Q: What does r2SCAN give for orthorhombic PtPd2ZnO6 (space group Cmmm)?
A: The solar-weighted absorptance of an optically thick sample is 56 %, the luminous transmittance of a 10 nm thick film is 29 %, the hyperbolic bandwidth is 0.00 eV and the mean imaginary part of the interband dielectric function from 800 to 2500 nm is 9.7.

Task: estimate the r2SCAN+rVV10 result for monoclinic SnAuTlTe2 (space group P2/c).
Answer: solar-weighted absorptance of an optically thick sample 53 %, luminous transmittance of a 10 nm thick film 22 %, hyperbolic bandwidth 0.00 eV and mean imaginary part of the interband dielectric function from 800 to 2500 nm 14